DFT results

compound; symmetry; system; theory; E_vac − E_CBM [eV]
S₂Se₂SnZr; No. 31; free-standing 2D crystal, 2 monolayers; LDA; 6.38
Al₃AsGaSb₃; No. 156; (112̄0) surface, t_film = 6.4 Å; HSE; 4.31